First-principles data

Crystal & System & Functional & Remark & Result \\
\hline
gaseous [CuBr]2 & name: copper monobromide dimer & r2SCAN-D4//ωB97X-D3(BJ) & not checked against measurements & AIE 8.30 eV; EA (vertical) 1.03 eV; adiabatic electron affinity EA_ad (anion undergoes rearrangement) 1.82 eV; VDE of the rearranged anion 2.50 eV \\
gaseous OsO & name: osmium monoxide & B2GP-PLYP-D3(BJ)//ωB97X-D3(BJ) & not checked against measurements; a ground state's spin is unsure; lacks the spin-orbit correction & AIE 8.86 eV; EA (vertical) 1.44 eV; electron affinity (adiabatic) 1.98 eV \\
gaseous HfCl2(NHtBu) & name: (tert-butylamido)dichlorohafnium & ωB97M-V//ωB97X-D3(BJ) & not checked against measurements & adiabatic ionisation potential (AIP) for forming the rearranged cation 6.38 eV \\
gaseous NiOI & name: iodooxonickel & PBE0-D3(BJ)//ωB97X-D3(BJ) & not checked against measurements; lacks the spin-orbit correction & adiabatic ionisation potential (AIP) for forming the rearranged cation 9.45 eV \\
gaseous C2H3 & name: vinyl radical & B2GP-PLYP-D3(BJ)//ωB97X-D3(BJ) & - & AIE 8.57 eV; electron affinity (adiabatic) 0.60 eV \\
gaseous CF3CF2C(O)C(CF3)2 & - & ωB97M-V//ωB97X-D3(BJ) & not checked against measurements & adiabatic ionisation potential (AIP) for forming the rearranged cation 8.04 eV \\
gaseous ZrF4(OH2) & name: aquatetrafluorozirconium & PBE0-D3(BJ)//ωB97X-D3(BJ) & not checked against measurements; DFT may falsely share the charge between the ion's pieces & adiabatic ionization energy (cation is a weakly bound complex of fragments) 11.60 eV \\
gaseous SF2Cl & name: chlorodifluorosulfur & CCSD(T)//ωB97X-D3(BJ) & - & AIE 8.05 eV; electron affinity (adiabatic) 3.53 eV \\
gaseous IrCl & name: iridium monochloride & CCSD(T)//ωB97X-D3(BJ) & not checked against measurements & AIE 9.03 eV \\
gaseous Pt(CO)(SMe2) & name: carbonyl(dimethyl sulfide)platinum & ωB97M-V//ωB97X-D3(BJ) & not checked against measurements & AIE 7.47 eV \\
gaseous GaCl(SMe) & name: chloro(methanethiolato)gallium & ωB97M-V//ωB97X-D3(BJ) & not checked against measurements & AIE 7.37 eV \\
gaseous SiHFCl & name: chlorofluorosilyl radical & B2GP-PLYP-D3(BJ)//ωB97X-D3(BJ) & - & AIE 8.00 eV; electron affinity (adiabatic) 1.96 eV \\
gaseous CCl2I & name: dichloroiodomethyl radical & r2SCAN-D4//ωB97X-D3(BJ) & - & AIE 7.80 eV \\
gaseous BH2(NH2) & name: aminoborane & CCSD(T)//ωB97X-D3(BJ) & not checked against measurements & AIE 10.54 eV \\
gaseous NEtMe & name: ethylmethylaminyl radical & CCSD(T)//ωB97X-D3(BJ) & not checked against measurements & adiabatic ionisation potential (AIP) for forming the rearranged cation 5.22 eV; EA (vertical) 0.43 eV; anion vertical detachment energy 0.69 eV \\
gaseous SiBr2I2 & name: dibromodiiodosilane & CCSD(T)//ωB97X-D3(BJ) & not checked against measurements & adiabatic ionisation potential (AIP) for forming the rearranged cation 9.36 eV; EA (vertical) 0.44 eV; electron affinity (adiabatic) 1.58 eV; anion vertical detachment energy 2.63 eV \\
gaseous GaO2 & name: gallium dioxide & ωB97M-V//ωB97X-D3(BJ) & not checked against measurements; a ground state's spin is unsure & AIE 10.28 eV \\
gaseous W(CF3)F4 & name: tetrafluoro(trifluoromethyl)tungsten & ωB97M-V//ωB97X-D3(BJ) & not checked against measurements & adiabatic ionisation potential (AIP) for forming the rearranged cation 9.09 eV \\
gaseous BMeBr & name: bromo(methyl)boron & PBE0-D3(BJ)//ωB97X-D3(BJ) & - & AIE 6.70 eV \\
gaseous CH3C(CH2)(CH3)C(O)OH & - & ωB97M-V//ωB97X-D3(BJ) & not checked against measurements & adiabatic ionisation potential (AIP) for forming the rearranged cation 6.62 eV \\
gaseous SiH3N & - & ωB97M-V//ωB97X-D3(BJ) & not checked against measurements & adiabatic ionisation potential (AIP) for forming the rearranged cation 6.96 eV \\
gaseous Co(NMe2) & name: (dimethylamido)cobalt & r2SCAN-D4//ωB97X-D3(BJ) & not checked against measurements; a ground state's spin is unsure & AIE 6.64 eV; EA (vertical) 0.86 eV; electron affinity (adiabatic) 0.95 eV \\
gaseous CoH2Cl & name: chlorodihydridocobalt & ωB97M-V//ωB97X-D3(BJ) & not checked against measurements; a ground state's spin is unsure; a species has a lower, rearranged form & adiabatic ionisation potential (AIP) for forming the rearranged cation 6.92 eV; EA (vertical) 1.72 eV \\
gaseous TiCl2(NSi2H6) & name: dichloro(disilylamido)titanium & ωB97M-V//ωB97X-D3(BJ) & not checked against measurements & adiabatic ionisation potential (AIP) for forming the rearranged cation 7.49 eV \\